First-principles data

compound & symmetry & system & theory & remark & result \\
\hline
TiB$_{2}$ & P6/mmm & V_B–N complex, N coordination: 3 B, incl. E$_{f}$(V_B) vs. elemental B, N source: N$_{2}$ gas & r²SCAN & not checked against measurements & solution energy (without zero-point energy) 3.01 eV; solution energy (with zero-point energy) 3.02 eV \\
gold interstitial in hydrogenated SiCN glass, 39 at.% hydrogen & - & defect charge +3, E$_{F}$ at mid-gap, mean over cells (lowest-energy site in each) & HSE06 on r2SCAN geometries & not checked against measurements; the glass is a bond-switching model; charge or spin leaves the guest in some cells; this method may prefer other sites & solution energy (against a free Au atom) 4.03 eV \\
NbSi$_{2}$ & P6$_{2}$22 & Zn-for-Si substitution (ZnSi), Δμ$_{i}$ ≤ 0 and vacancy E$_{f}$ ≥ 0 as the only bounds on the rich limits, no limits from other compounds & optB86b-vdW on r2SCAN geometries & not checked against measurements & solution energy (Nb-rich, Zn from bulk Zn) 0.04 eV; solution energy (Si-rich, Zn from bulk Zn) 0.83 eV \\
Ga interstitial in a-Ta$_{3}$N$_{5}$ & - & defect charge +3, E$_{F}$ at mid-gap, mean over cells (lowest-energy site in each) & HSE06 on r2SCAN geometries & not checked against measurements; a learned potential made the glass & solution energy (against a free Ga atom) -4.83 eV \\